magnesium orthogermanate (I-42d, No. 122)
functional: GGA-PBEsol
K0: 68 GPa
experiment: Mg2GeO4 (olivine, Pnma): bulk modulus = 120 GPa (single crystal, 298 K, adiabatic)

Sc2TiAlN (P4/mmm, No. 123)
functional: GGA-PBEsol
enthalpy of formation: -1.09 eV/atom

CdPb2S3 (Immm, No. 71), ε_biax = +0.8% in the (001) plane
functional: evGW0@r²SCAN
calculated Eg (direct): 1.817 eV

Sn5Si2C (P3m1), at 8 GPa
functional: GGA-PBEsol
lowest zone-centre optic mode frequency (negative when imaginary): 12.12 cm⁻¹